Calculated properties

## FeAl (iron monoaluminide), (110) film, about 8 Å thick
DFT-r2SCAN results
theoretical energy band gap: 0.00 eV

## ScGa₃O₆ (space group R3)
HSE03 results
theoretical energy band gap: 4.84 eV